Calculated properties

RPBE ΔSCF on r²SCAN+rVV10 geometries predicts that a surface Cu atom (bonded to 2 H and 7 Cu; 0.2 Å above the adsorbate-free surface's top heavy atom) beside the adsorbed product of the step H2 → H* + H* (H2 dissociates at a bond to H) on Cu(110) (clean surface) (areal coverage of 0.93 per square nanometer) (remark: the product may have lower forms) has a Cu 2p3/2 binding energy (referenced to the Fermi level, calibrated to one measured line) of 932.69 eV and a Cu 2p3/2 relative binding energy (substrate line set to zero) of -0.12 eV.